Calculated properties

formula, space group, case, method, result
chalcopyrite zinc silicon nitride, -, -1.2% biaxial strain in the (001) plane, PET-OMAD-S (machine-learned potential), "strain energy 2.512 meV/atom; average in-plane normal stress (+ tensile, − compressive) -3.325 GPa"
CdMg₃ZnS₂Te₃, No. 8, -2.4% biaxial strain in the (001) plane, r²SCAN, "strain energy 6.466 meV/atom; average in-plane normal stress (+ tensile, − compressive) -1.538 GPa"
B2NP, I-42d, -1% uniaxial strain along [100], PET-OMAD-S (machine-learned potential), strain energy 1.195 meV/atom; tension-positive uniaxial stress -4.354 GPa
GaCl, C2/m, +3.6% shear strain between [100] and [010], r²SCAN+D3(BJ), strain energy 1.628 meV/atom; shear stress 0.535 GPa